Calculated properties

Formula	Symmetry	Case	Method	Remark	⁵⁵Mn Fermi contact parameter [MHz]	A_aniso(⁵⁵Mn) (A∥ = A_iso + 2A_aniso) [MHz]
wurtzite GaN	P63mc	Mn on Ga's site, charge +2, spin 1, about C3v symmetry, nucleus: Mn with 4 N at 1.81 Å, part of the defect and with the most spin	r²SCAN on HSE06 geometries	transition-metal guests' couplings missed their lab check; the orbital term is left out, and may be large	-57.0	2.42
monoclinic HfO2	-	Mn substitutional on Hf, charge +2, spin 5/2, about C1 symmetry, nucleus: Mn with 6 O at 1.83 to 2.05 Å, part of the defect and with the most spin	PBEsol on HSE06 geometries	transition-metal guests' couplings missed their lab check; the orbital term is left out, and may be large	-73.2	3.77